Simulation summary

[r²SCAN+rVV10] Cs3IF2 (No. 71): calculated band gap = 4.7 eV
[HSE] RbLaVS4 (No. 2): calculated band gap = 1.8 eV
[HSE] UON (Pnma): calculated band gap = 2.2 eV
[HSE] CaCrO4·H2O (No. 61): calculated band gap = 4.3 eV
[HSE] KAlSn2F8 (P-1): calculated band gap = 5.0 eV
[HSE] Cs2Ag2CdCl6 (R-3m): calculated band gap = 3.2 eV
[r²SCAN] Zr4ZnC2 (No. 63): calculated band gap = 0.0 eV
[HSE] MgCr2O7 (No. 4): calculated band gap = 3.7 eV
[HSE] Y2Ag3BiSe6 (No. 12): calculated band gap = 1.6 eV
[r²SCAN] Sr3Ni4Ge4 (No. 71): calculated band gap = 0.0 eV
[r²SCAN] SrIn4Ga3 (No. 123): calculated band gap = 0.0 eV
[HSE] C2H6NI2 (No. 2): calculated band gap = 2.5 eV